Simulation summary

[r²SCAN] amorphous InGaZnO4 of low density (4.75 g/cm³), O atom (bonded to 1 In and 2 Ga; 3.17 Å from the defect) at interstitial H (charge +1; as a hydroxyl; nearest metals Ga at 2.5 Å, Ga at 2.7 Å, In at 2.8 Å, Ga at 3.3 Å and Ga at 3.9 Å) (remark: such values missed their lab check; a learned potential made the glass; includes a lasting rearrangement of the glass): ¹⁷O QCC (C_Q) = 5.64 MHz, quadrupolar asymmetry = 0.45